{"compound": "sapphire (alumina)", "system": "(F_O–Hᵢ) defect complex, in the q = -2 charge state", "method": "r2SCAN", "remark": "leaves out electrons in basins with no nucleus", "Bader charge of Al (one atom 1.2 Å from the defect's centre) [e]": 2.33, "Bader charge of Al (one atom 1.9 Å from the defect's centre) [e]": 2.51, "Bader charge of Al (one atom 2.2 Å from the defect's centre) [e]": 2.34, "Bader charge of O (mean over 2 atoms 2.4 Å from the defect's centre) [e]": -1.67, "Bader charge of Al (one atom 2.5 Å from the defect's centre) [e]": 2.37, "Bader charge of O (one atom 2.7 Å from the defect's centre) [e]": -1.67}
{"compound": "bare AlN(101̄0) surface", "system": "surface Al atom (bonded to 3 N, and to S of the adsorbate; level with the adsorbate-free surface's top heavy atom; Al-N 1.80 to 1.92 Å, Al-adsorbate S 2.54 Å) beside reacted EtSH (split into C2H5S (on Al) and H (on N)), surface coverage 1.08 nm⁻²", "method": "r2SCAN on r2SCAN+rVV10 geometries", "remark": "other products may be lower", "Bader charge of Al (ground state) [e]": 2.36, "Bader charge of Al (with the core hole, counting its charge) [e]": 2.44}